Computed values

## tetragonal Fe<sub>3</sub>Co<sub>4</sub>Ge (P4/mmm, no. 123)
r2SCAN + SOC results
magnetic anisotropy constant: -0.072 MJ/m³
magnetic anisotropy energy: -0.0060 meV per magnetic atom
spin magnetisation: 1.99 T

## orthorhombic Ca<sub>2</sub>TaN<sub>3</sub> (Cmc2<sub>1</sub>, no. 36)
HSE06 results
computed least direct gap: 4.16 eV
computed band gap with spin-orbit coupling: 4.04 eV
computed least direct gap with spin-orbit coupling: 4.09 eV

## tetragonal LaMg<sub>9</sub>Pd<sub>2</sub> (I4<sub>1</sub>/amd, no. 141)
r²SCAN results
absorption of a small sphere in water (400 to 700 nm): 21 μm²/μm³
absorption of a small sphere in water (700 to 1350 nm): 3.6 μm²/μm³

## ScIn2 (Cmmm)
r²SCAN results
resistivity times mean free path along worst axis: 23.3 ×10⁻¹⁶ Ω m²

## tetragonal La<sub>5</sub>AuZn<sub>4</sub> (P4/mmm, no. 123)
r²SCAN results
mean Bader charge (La): 1.19 e
mean Bader charge (Au): -1.53 e
mean Bader charge (Zn): -1.11 e

## trigonal ZrPt<sub>3</sub>Zn<sub>2</sub> (P-3m1, no. 164)
r²SCAN results
interband ε2 (3 eV): 13
interband ε2 (5 eV): 8.8

## α-CaGe<sub>2</sub>
r²SCAN results
field gradient Vzz (Ca): 0.01 ×10²¹ V/m²

## trigonal Sc<sub>3</sub>CoRh<sub>2</sub> (P-3m1, no. 164)
r²SCAN results
states at the Fermi level: 0.28 per eV per atom

## rhombohedral Ga<sub>3</sub>Sn(BO<sub>3</sub>)<sub>4</sub> (R32, no. 155)
r2SCAN shifted to the HSE06 gap results
refractive index at long wavelengths: 2.17
electronic permittivity: 4.73
refractive index at 589 nm: 1.67
birefringence at long wavelengths: 0.276
birefringence at 589 nm: 0.092
onset of direct absorption at 1 per μm: 1.34 eV

## trigonal SnSiTe<sub>3</sub> (P-31m, no. 162)
r2SCAN+rVV10 results
bulk modulus: 26 GPa

## monoclinic C<sub>5</sub>H<sub>9</sub>N<sub>3</sub>O (P2<sub>1</sub>/c, no. 14)
r2SCAN+rVV10 results
hole mass (at 10° from the normal to the ab plane): 13 m_e
hole mass (along b): 16 m_e
hole mass (at 10° from a): 27 m_e

## orthorhombic ZrTi<sub>12</sub>Sn<sub>3</sub> (Pmmm, no. 47)
r²SCAN results
states at the Fermi level per eV per atom of its element (Zr 4d): 0.82
states at the Fermi level per eV per atom of its element (Ti 3d): 1.06
states at the Fermi level per eV per atom of its element (Sn 5s): 0.019
states at the Fermi level per eV per atom of its element (Sn 5p): 0.14

## rhombohedral Rb<sub>4</sub>Sr<sub>3</sub>UO<sub>8</sub> (R-3m, no. 166)
r²SCAN results
electrons per atom (filled shells, O 2p): 5.1
band centre from the valence band top (filled shells, O 2p): -2.16 eV

## triclinic PtGe<sub>2</sub> (P-1, no. 2)
r²SCAN results
mean Bader basin volume (Pt): 21.2 Å³
mean Bader basin volume (Ge): 16.3 Å³

## orthorhombic SrTeSe<sub>2</sub> (Pmn2<sub>1</sub>, no. 31)
r2SCAN+rVV10 results
mean electron effective mass: 0.53 electron masses

## K3TlPu2S6 (C2/m)
r2SCAN+rVV10 results
electron density of states mass: 8.8 m_e
effective density of conduction states at 300 K: 6.5e+20 per cm³
distance to the next conduction band of its spin: 0.02 eV
distance to the conduction bottom of the other spin: 1.34 eV
hole mass: 2.6 m_e
hole density of states mass: 3.0 m_e

## monoclinic BaPt<sub>2</sub>GeBi (P2<sub>1</sub>/m, no. 11)
r²SCAN results
quadrupole coupling size (Ge): 32.8 MHz
highest NQR line (Ge): 5.03 MHz
field gradient Vzz (Bi): -42.1 ×10²¹ V/m²
field gradient's asymmetry (Bi): 0.28
quadrupole coupling size (Bi): 430 MHz
highest NQR line (Bi): 71.2 MHz

## orthorhombic Na<sub>2</sub>Si<sub>2</sub>Se<sub>5</sub> (Cmcm, no. 63)
r2SCAN+rVV10 results
formation energy: -0.85 eV per atom

## CuMgSbSe3 (P21/m)
r²SCAN results
sunlight absorbed by an opaque piece: 63 %
daylight through a 10 nm film: 32 %
width of hyperbolic range: 0.08 eV
mean interband ε2 from 800 to 2500 nm: 4.2

## VMoTe4 (Cm)
r2SCAN+rVV10 results
electrons per atom (filled shells, V 3d): 4.0
band centre from the Fermi level (filled shells, V 3d): -1.66 eV
electrons per atom (filled shells, Mo 4d): 5.5
band centre from the Fermi level (filled shells, Mo 4d): -2.41 eV
electrons per atom (filled shells, Te 5s): 1.8
band centre from the Fermi level (filled shells, Te 5s): -11.39 eV

## monoclinic C<sub>16</sub>H<sub>10</sub>N<sub>4</sub>O<sub>8</sub>Zn<sub>2</sub> (P2<sub>1</sub>/c, no. 14)
r2SCAN+rVV10 results
electrons per atom (filled shells, Zn 3d): 10
band centre from the valence band top (filled shells, Zn 3d): -5.29 eV
electrons per atom (filled shells, C 2p): 2.4
band centre from the valence band top (filled shells, C 2p): -5.76 eV
electrons per atom (filled shells, O 2p): 4.7
band centre from the valence band top (filled shells, O 2p): -4.76 eV

## monoclinic Cs<sub>2</sub>Cu<sub>3</sub>ZrF<sub>12</sub> (P2<sub>1</sub>/m, no. 11)
HSE06 results
sizes of the largest moments within atomic spheres (Cu): 0.83 μB

## trigonal NaLaEuH<sub>6</sub> (P3, no. 143)
r²SCAN results
field gradient Vzz (Na): 1.01 ×10²¹ V/m²
field gradient's asymmetry (Na): 0.00
quadrupole coupling size (Na): 2.53 MHz
highest NQR line (Na): 1.27 MHz
field gradient Vzz (La): -8.78 ×10²¹ V/m²
field gradient's asymmetry (La): 0.00

## monoclinic Ba<sub>2</sub>SnTe<sub>4</sub> (P2<sub>1</sub>/c, no. 14), 119Sn Mössbauer resonance
r2SCAN+rVV10 results
isomer shift against CaSnO3 or SnO2 (Sn): 1.87 mm/s
quadrupole splitting (Sn): 0.24 mm/s
field gradient Vzz (Sn): -2.55 ×10²¹ V/m²
field gradient's asymmetry (Sn): 0.97